Calculated properties

Formula	System	Method	Remark	Core-level Hf 4f7/2 binding energy (from the vacuum level of the adsorbate-free surface, calibrated to one measured line) [eV]
clean (1̄11)-oriented monoclinic HfO₂ surface	surface Hf atom (bonded to 6 O, and to Cl of the adsorbate; 1.4 Å below the adsorbate-free surface's top heavy atom; one of 4 alike) beside intact adsorbed ZrCl4, areal coverage of 0.76 per square nanometer	r²SCAN ΔSCF on r²SCAN+rVV10 geometries	its lab check passed, but had no case like this; partly dissociated, with a bond stretched by over 18%; its calibration, in a metal, may not carry over; less sure for a transition metal in a compound	21.60
Si(100)-2×1 surface saturated with H–Si–Si–OH dimers, all oriented the same way within a row	Hf atom (in Cl2Hf; bonded to 2 Cl, and to 2 O of the surface) of the adsorbed product of the step O-H* + O-HfCl3* → (O)2HfCl2* + HCl (earlier: HfCl4 binds at O-H and loses Cl as HCl), areal coverage of 0.85 per square nanometer	HSE06 ΔSCF on r²SCAN+rVV10 geometries	its lab check passed, but had no case like this; its calibration, in a metal, may not carry over; the product may have lower forms; less sure, as electrons probably drifted into a level that the hole pulls down; less sure for a transition metal in a compound	21.55